PBEsol run on Mg2LaTaO6 in R-3, #148 (remark: doubtful) finished: hole effective mass mh* harmonically averaged over directions = 1.675 m0
r²SCAN run on Be2Zn3S5 in R3m, #160, P = 5 GPa finished: hole effective mass mh* harmonically averaged over directions = 0.523 m0
SCAN run on PtSSe in P6_3mc, #186 finished: hole effective mass mh* harmonically averaged over directions = 0.996 m0
r²SCAN run on Sn5STe4 in Imm2, #44 (remark: doubtful: the gap is so narrow that the bands may be inverted) finished: hole effective mass mh* harmonically averaged over directions = 0.060 m0